Within r²SCAN+U, AgCrF5 in C2/m is found to have an energy above hull (E_hull) of 33 meV/atom and a D_calc of 4.28 g/cm³.

Within r²SCAN + SOC, electron carriers in monoclinic SrNb₂O₆ in C2/m is found to have a highest power factor normalised by the relaxation time at 300 K of 7.7 ×10¹⁰ W/(m K² s), a highest power factor normalised by the relaxation time at 600 K of 23 ×10¹⁰ W/(m K² s) and a highest power factor normalised by the relaxation time at 900 K of 34 ×10¹⁰ W/(m K² s).

Within r²SCAN + SOC, electron carriers in rhombohedral TlDySe₂ in R3̄m is found to have a thermopower at 300 K for a doping level of 1e+18 cm⁻³ of -642 μV K⁻¹, a thermopower at 300 K for a doping level of 1e+19 cm⁻³ of -445 μV K⁻¹, a thermopower at 300 K for a doping level of 1e+20 cm⁻³ of -256 μV K⁻¹ and a thermopower at 300 K for a doping level of 1e+21 cm⁻³ of -106 μV K⁻¹.

hexagonal La₃MnFeS₇ in P6₃ (evaluated at temperature T = 300 K) was studied in r2SCAN meta-GGA, where its 50% thermal conductivity accumulation frequency equals 35 cm⁻¹ and its 90% thermal conductivity accumulation frequency equals 93 cm⁻¹.

monoclinic Sr₂CdUO₆ in P2₁/c was studied in r2SCAN meta-GGA, where its vibrational free energy at 50 K equals 50 meV/atom, its vibrational free energy at 100 K equals 47 meV/atom, its vibrational free energy at 200 K equals 33 meV/atom, its vibrational free energy at 298 K equals 11 meV/atom, its vibrational free energy at 600 K equals -98 meV/atom and its vibrational free energy at 1000 K equals -300 meV/atom.

kröhnkite-type Na₂Mn(SO₄)₂·2H₂O was studied in r²SCAN+U, where its gravimetric heat capacity at constant volume (298 K) equals 0.863 J g⁻¹ K⁻¹.

Holes in Ba4Bi2O9 in P-1 was studied in r²SCAN + SOC (remark: The undoped crystal's own electrons and holes change the coefficient by 10 μV/K or more up to 10¹⁸ per cm³ at 900 K, and the second set's often at heavier doping and lower temperature too. Those values hang on the gap, and on giving electrons and holes the same relaxation time. r2SCAN usually makes a gap too narrow. HSE06 gives these bands a gap of 2.25 eV; The holes are so heavy that they may hop rather than move in bands, which the calculation assumes), where its thermopower at 900 K for a doping level of 1e+18 cm⁻³ equals 579 μV K⁻¹, its thermopower at 900 K for a doping level of 1e+19 cm⁻³ equals 602 μV K⁻¹, its thermopower at 900 K for a doping level of 1e+20 cm⁻³ equals 407 μV K⁻¹ and its thermopower at 900 K for a doping level of 1e+21 cm⁻³ equals 213 μV K⁻¹.

Electron carriers in rhombohedral ThNF in R3̄m was studied in HSE06 + SOC, where its highest power factor normalised by the relaxation time at 300 K equals 17 ×10¹⁰ W/(m K² s), its highest power factor normalised by the relaxation time at 600 K equals 32 ×10¹⁰ W/(m K² s) and its highest power factor normalised by the relaxation time at 900 K equals 45 ×10¹⁰ W/(m K² s).

trigonal TmAgTe₂ in P3̄m1 was studied in r²SCAN+rVV10, where its averaged Ag self-IFC equals 23 N/m, its averaged Tm self-IFC equals 99 N/m and its averaged Te self-IFC equals 88 N/m.

Within r2SCAN meta-GGA, trigonal CaBi₂O₆ in P3̄1m is found to have an averaged Ca self-IFC of 94 N/m, an averaged Bi self-IFC of 463 N/m and an averaged O self-IFC of 177 N/m.

Within r²SCAN and r²SCAN+rVV10, orthorhombic Na₂HPO₃·5H₂O in Pmn2₁ (remark: signs depend on the cell's orientation) is found to have a Pockels coefficient r23 of 0.47 pm/V, a Pockels coefficient r13 of -0.40 pm/V, a Pockels coefficient r51 of -0.36 pm/V, a Pockels coefficient r42 of 0.29 pm/V and a Pockels coefficient r33 of 0.03 pm/V.

Within r²SCAN+rVV10, hexagonal GaS (evaluated at temperature T = 300 K) is found to have a median heat-carrier speed in the most thermally conductive direction of 2.2 km s⁻¹ and a median τ of heat-carrying phonons along the κ_max direction of 40 ps.